PBEsol run on Si(100)-(2×1), with one H on each dimer atom, band of the umbrella of CH3 bonded to Si (3 modes per cell) at the reacting site after the step Si-H* + SiMe3Cl → Si-SiMe3* + HCl, 1.2 nm² cell (remark: the product may have lower forms) finished: intensity-weighted centroid of the harmonic frequencies = 1199 cm-1
CCSD(T)//PBE0-D3(BJ) run on gas-phase reaction Al(CH3CH(CH2)CH3)2(dmap) → Al(dmap) + CH3CH(CH3)CH2CH2CH(CH3)CH3, dmap: 1-dimethylamino-2-propoxide (remark: not checked against measurements) finished: ΔH_rxn at 298 K = 142.9 kJ mol⁻¹
ωB97X-D3(BJ) run on bimolecular gas-phase exchange Si(CH3)4 + AlH3 → SiH(CH3)3 + AlH2(CH3) finished: reaction entropy change ΔS at 298 K and a pressure of 1 bar = 39.6 J/(mol K), ZPE contribution to the enthalpy of reaction = 2.6 kJ mol⁻¹
scalar-relativistic r2SCAN run on pair of neutral Be and Ni atoms in vacuum, energetically most favorable electronic state identified finished: HOMO energy at 0.35 Å = -3.67 eV, HOMO energy at 0.4 Å = -3.63 eV, HOMO energy at 0.45 Å = -3.58 eV, HOMO energy at 0.5 Å = -3.52 eV, HOMO energy at 0.6 Å = -3.43 eV, HOMO energy at 0.7 Å = -3.70 eV
r²SCAN run on t-phase ZrO2 (P42/nmc) with 3.12% Ba (cation-site basis) and 1.56% compensating O vacancies (O-site basis), Zr31BaO63 SQS supercell, one configuration, matched to the polar phase's (111) plane at 0% biaxial strain, own lowest-energy orientation (remark: not checked against measurements) finished: average high-frequency dielectric constant ε∞ = 5.02
HISS run on α-aluminium oxide in No. 167, Ru_i, total magnetization (μB): 2 for q = 0, 1 for q = -1 (remark: the spin is unsure; a lower electronic state was found; one charge is never the lowest (negative U); one vibration describes it poorly; such barriers missed their lab check, and real ones can be far lower) finished: classical barrier for electron capture at charge state 0 (configuration-coordinate diagram) = 0.55 eV
HSE06 ΔSCF on r2SCAN geometries run on reduced-density amorphous InGaZnO4 (ρ = 4.75 g cm⁻³), In atom (with a share of the trapped electrons; neighbours O at 2.15 and 2.28 Å; nearest metal In at 3.42 Å; 3.87 Å from the defect) at an O vacancy holding one H (charge -1; as H on metal; the missing O was bonded to 1 Ga and 2 Zn; nearest metals Ga at 1.8 Å, Zn at 2.3 Å, Zn at 2.7 Å, In at 3.1 Å and Ga at 3.8 Å) (remark: not checked against measurements; a learned potential made the glass; metals trap two of the electrons, and in HSE06 such forms are almost never as stable as charge +1; without the cell's charged background, about 0.2 eV higher per unit of positive charge) finished: ΔBE(In 3d) relative to the In mean in the defect-free film = -0.33 eV
PBEsol run on nickel disilicide (NiSi2), B-steps, running along a close-packed direction with triangular microfacets, on the (111) surface, fluorite structure, unreconstructed, terrace ending in a whole Si-Ni-Si layer, one layer high, from the vicinal (553) surface with terraces 14.3 Å wide, second lowest-energy edge termination in PBEsol at midway chemical potentials, whose least coordinated atom is Ni with 4 neighbours, with 1 fewer Si atom per period than the crystal and its terraces would have finished: relaxation-induced lowering of the step energy E_step per repeat unit along the edge = 342 meV, additional missing neighbours per period along the step compared with the terraces (within 2.80 Å) = 3.33, step-edge repeat length = 3.81 Å, h_step = 3.11 Å
r2SCAN+rVV10 run on amorphous SiO2 with 4.1 OH per nm², reaction O-H* + Ru(cymene)(chd) → O-Ru(chd)(cymene·H)* (Ru(cymene)(chd) = (1,3-cyclohexadiene)(p-cymene)ruthenium), 1.45 nm² cell (remark: one patch of a glass that a learned potential made; the reference surface relaxed to a lower form; the slab has a lower form) finished: dTS(H–C) of the bond formed in the reaction = 1.28 Å, dTS(Ru–O) of the bond formed in the reaction = 3.29 Å, dTS(O–H) of the bond cleaved in the reaction = 1.58 Å, lower limit on the imaginary-mode wavenumber at the TS = 113 cm-1
PBE0-D3(BJ) on r2SCAN+rVV10 geometries run on methyl-terminated OSG (SiCOH) with Me/Si ≈ 0.33 (Si30C10O55H30 cell), reaction Si-O + HF → Si-F + H-O of one molecule with one Si-O bond, one representative site, d(Si–O) = 1.61 Å, ∠Si–O–Si = 132°, attacked Si bound to 4 O, leaving O to 2 Si (remark: not checked against measurements; the glass is a bond-switching model) finished: pre-reaction complex (PRC) formation energy from the free gas molecule and the empty glass host = -0.37 eV
LAK on r2SCAN geometries run on gallium zinc oxide (amorphous, 1 Ga per 2 Zn), Zn atom (bonded to 5 O at 2.07 to 2.39 Å), pristine structure from quench run 1 (remark: such values missed their lab check; a learned potential made the glass) finished: C_Q(⁶⁷Zn) = 20.5 MHz
r2SCAN ΔSCF on r2SCAN+rVV10 geometries run on adsorbate-free Ru (0001) facet, C atom (in CH3; bonded to 3 H, and to 3 Ru of the surface) of the adsorbed product of the step NMe2* → NMe* + CH3* (earlier: NMe2 is adsorbed alone), adsorption density 0.99 nm⁻² (remark: its lab check passed, but had no case like this; the product may have lower forms) finished: C 1s binding energy (referenced to the Fermi level, calibrated to one measured line) = 284.16 eV
rev-vdW-DF2 run on AlHF(a) → AlH(a) + F(a) on the W(110) facet (remark: this method puts whole depositions too far uphill) finished: ΔE of reaction with adsorbates at infinite separation = 0.98 eV
r²SCAN run on wurtzite GaN doped with 8.33% B on the cation sites, cell relaxed to zero stress, single Ga44B4N48 SQS, all units switched together via the layered hexagonal phase finished: switched charge density along c divided by two (Ps) = 137.6 μC cm⁻²
PBE0-D3(BJ)//ωB97X-D3(BJ) run on product complex for the gas-phase ligand-exchange reaction HfCl4 + Zn(C2H5)2 → Hf(C2H5)Cl3 + Zn(C2H5)Cl, multiplicity = 1 (remark: not checked against measurements) finished: enthalpy change from the free reactants at 298 K = -48.4 kJ mol⁻¹
RPBE on r2SCAN geometries run on RuAl in Pm-3m, Mn on Ru's site at the top of the slip by [001] on (110) (remark: not checked against measurements; the straight path's top, though a path that relaxes sideways is lower) finished: E_seg at the site nearest the fault plane, negative for binding = 0.081 eV, minimum segregation energy among sites near the fault, negative if attractive = -0.070 eV
DLPNO-CCSD(T)/CBS//B3LYP-D4 plus ωB97M-V/SMD solvation run on HF-promoted aqueous-phase hydrolysis of the Si-O linkage in the SiF3-OSiH3 cluster representing SiO2, 3 additional explicit H₂O, etchant at 1 mol L⁻¹, associative reaction path (remark: this method missed its lab check) finished: Gibbs free energy of the reactant complex relative to the separated reactants at 25 °C = 30.4 kJ mol⁻¹, ΔG_TS1 relative to the sum of the isolated reactants (Si–O bond making, T = 25 °C) = 44.3 kJ mol⁻¹, relative Gibbs energy of intermediate 1 (adduct, 25 °C, separated reactants = 0) = 25.7 kJ mol⁻¹, ΔG‡ of TS2 (2 H transfers) measured from the separated reactants at 25 °C = 41.6 kJ mol⁻¹, G(INT2, adduct) − G(separated reactants) at 25 °C = 30.1 kJ mol⁻¹, Gibbs energy of the third reaction intermediate (adduct) minus the summed Gibbs energies of the individual reactants at 25 °C = 47.1 kJ mol⁻¹
ωB97X-D3(BJ) run on gaseous AsCl3, name: arsenic trichloride finished: Hirshfeld charge q(As) = 0.36 e, Hirshfeld charge on each Cl atom = -0.12 e
harmonic transition-state theory on RPBE//rev-vdW-DF2 run on surface reaction HI(ads) → H(ads) + I(ads) on Si-terminated t-MoSi2(112), t = tetragonal finished: log10 k_fwd (s⁻¹) at 200 °C = 11.0, log10 k_fwd (s⁻¹) at 300 °C = 11.1, log10 k_fwd (s⁻¹) at 400 °C = 11.3, log10 kb (s⁻¹ per site, unit coverages) at 300 °C = -3.7, log10 of the reactive uptake coefficient per gas-surface collision at T = 300 °C = -4.2
PBEsol run on Hf0.5Zr0.5O2:Gd (6.25 cat%) in the monoclinic P21/c phase with compensating V_O on 1.56% of sites, Hf15Zr15Gd2O63 SQS supercell, one configuration, matched to the polar phase's (111) plane at +2% biaxial strain, own lowest-energy orientation (remark: not checked against measurements) finished: smallest pseudocubic lattice constant = 4.979 Å, pseudocubic lattice parameter bpc, with apc ≤ bpc ≤ cpc = 5.135 Å, long-axis lattice parameter of the pseudocubic cell = 5.326 Å
r2SCAN+rVV10 run on a 4-atom Al cluster on monolayer MoS2, lowest form found, unreacted with the surface (remark: this method missed its lab check) finished: energy gain per atom on clustering of isolated adatoms (positive if clustering is favorable) = 0.65 eV, energy required to detach a single atom from the cluster onto the bare surface as an isolated adatom = 1.38 eV, formation energy per atom with respect to bulk metal = 1.56 eV, average energy per atom needed to remove all atoms of the cluster from the surface to vacuum as free atoms = 2.18 eV, E_frag (2 + 2 atoms, fragments adsorbed) = 1.88 eV
PBE0-D3(BJ)/SMD//B3LYP-D4 run on the aqueous oxidation of the Si-Si bond of SiH(GeH3)2-SiH3 (a cluster model of SiGe) by peracetic acid, 3 further explicit waters, etchant at 1 mol/L, one-step oxidation (remark: this method missed its lab check; the change with temperature is unreliable) finished: common logarithm of the transition-state theory (TST) rate per bond per second in 1 molar etchant at 80 °C = -3.8
r²SCAN run on N_O in amorphous In-Ga-Zn-O (In:Ga:Zn = 1:1:2), O site coordinated by one Ga (1.90 Å), two Zn (2.08, 2.25 Å) and one In (2.09 Å) in the pristine host, Fermi level at CBM, relative to ½N2 and ½O2 (remark: a learned potential made the glass; not checked against measurements, and a related check on crystals missed; one site in one model; the holes would rather be in the valence band) finished: defect formation energy E^f[X^q] for q = +1 = 5.91 eV
r2SCAN ΔSCF on r2SCAN+rVV10 geometries run on amorphous HfO2 with 6.7 OH per nm², Cl atom (in Cl3Si; bonded to Si; one of 3 alike) of reacted SiCl4 (split into Cl3Si (on O) and Cl (on Hf)), coverage 0.84 per nm² (remark: not checked against measurements; one small patch, and a learned potential made the glass; other products may be lower) finished: Cl 2p3/2 core-level shift with respect to Si-bound Cl in gaseous SiCl4 = -1.63 eV, initial-state contribution to the Cl 2p3/2 core-level shift relative to Cl bonded to Si in gas-phase SiCl4 = -0.72 eV, core-hole screening part of the Cl 2p3/2 CLS relative to Cl bonded to Si in an isolated SiCl4 molecule = -0.91 eV